Calculated properties

With r²SCAN+rVV10, we obtain for the reaction C3H9Si* + H2 → C3H10Si + H* at a full inhibitor layer of (dimethylamino)trimethylsilane (bound by SiMe3(NMe2) + H* → SiC3H9* + C2H7N; 0.7 per nm²) on methylated amorphous SiO2 (a model of SiOCH), with 2.8 Si-CH3 and 1.4 OH per nm² (1.45 nm² cell) (remark: this method missed its lab check on layers' densities and losses; one patch of a glass that a learned potential made; the slab may have a lower form) an activation barrier (from the adsorbed state) of 2.58 eV, a transition-state energy (relative to the separated reactants) of 2.55 eV, a reaction energy (from the separated reactants to the adsorbed products) of 0.91 eV, a reaction energy (from the separated reactants to the separated products) of 1.37 eV and a desorption energy of the gaseous product of 0.45 eV. Calculations on (cyclopentadienyl)tris(dimethylamido)hafnium adsorbed on a full inhibitor layer of methanethiol (bound by MeSH + OH* → CH3S* + H2O; 3.3 per nm²), less one molecule per cell, on amorphous HfO₂ surface bearing 6.7 OH groups per nm² (1.19 nm² cell) with transition-state theory on r²SCAN+rVV10 (remark: not checked against measurements; one patch of a glass that a learned potential made; with estimated vibrations) yield a Arrhenius activation energy of molecular desorption (250 °C) of 1.12 eV, a log10 of the prefactor of molecular desorption in s⁻¹ (250 °C) of 19.1, a log10 of the rate constant of molecular desorption in s⁻¹ (150 °C) of 5.7, a log10 of the rate constant of molecular desorption in s⁻¹ (250 °C) of 8.3 and a log10 of the rate constant of molecular desorption in s⁻¹ (350 °C) of 10.0. With RPBE//r²SCAN+rVV10, we obtain for the etch step (*Si)SiH(OH)2 + HCl(g) → *SiH + SiHCl(OH)2(g) (HCl breaking the last Si-Si back bond) on Si(111) with a single hydrogen atom chemisorbed on each first-layer silicon atom (1.15 nm² cell) (remark: r2SCAN+rVV10 missed its lab check on barriers) an activation barrier (from the adsorbed state) of 1.50 eV, a transition-state energy (relative to the separated reactants) of 1.44 eV and a reverse barrier (from the adsorbed products) of 2.44 eV. Calculations on CF2 adsorbed on bare amorphous InGaZnO4 (coverage 0.86 per nm², reacted: split into CF (on Ga and O) and F (on Ga and Zn), 1 C-F bond opened) with rev-vdW-DF2//r²SCAN+rVV10 (remark: not checked against measurements; one small patch, and a learned potential made the glass; other products may be lower) yield a reactive adsorption energy from the gas (negative if exothermic) of -3.47 eV.